First-principles data

compound & system & functional & remark & result \\
\hline
a 5-atom Ti cluster on bare TiN(100) & lowest form found, unreacted with the surface & r²SCAN+rVV10 & this method missed its lab check & binding energy per atom relative to isolated adatoms (positive = bound) 1.25 eV; detachment energy of one atom to an isolated adatom 1.31 eV; per-atom energy with the bulk metal as zero 0.92 eV; average energy per atom needed to remove all atoms of the cluster from the surface to vacuum as free atoms 3.96 eV; energy required to break up into separate 3- and 2-atom clusters on the surface 2.30 eV \\
Ni5/Cu(111) & lowest form found, unreacted with the surface & r²SCAN+rVV10 & this method missed its lab check & binding energy per atom relative to isolated adatoms (positive = bound) 0.66 eV; detachment energy of one atom to an isolated adatom 0.98 eV; per-atom energy with the bulk metal as zero 1.05 eV; average energy per atom needed to remove all atoms of the cluster from the surface to vacuum as free atoms 3.80 eV; energy required to break up into separate 3- and 2-atom clusters on the surface 1.32 eV \\
a 6-atom Pt cluster on bare θ-TaN(0001), ending in Ta & lowest form found, unreacted with the surface & r²SCAN+rVV10 & this method missed its lab check; a larger cell may hold a lower, longer shape; the program warned about an electronic state; the slab's magnetism may be an artefact & binding energy per atom relative to isolated adatoms (positive = bound) -0.09 eV; detachment energy of one atom to an isolated adatom -0.55 eV; per-atom energy with the bulk metal as zero -1.31 eV; average energy per atom needed to remove all atoms of the cluster from the surface to vacuum as free atoms 7.42 eV; energy required to break up into separate 4- and 2-atom clusters on the surface -0.40 eV; energy required to break up into separate 3- and 3-atom clusters on the surface -0.43 eV \\
5-atom Au cluster on the bare, p(2×2)-reconstructed Si(100) surface with buckled dimers & lowest form found, unreacted with the surface & r²SCAN+rVV10 & this method missed its lab check; may include a change of the surface itself & binding energy per atom relative to isolated adatoms (positive = bound) 0.08 eV \\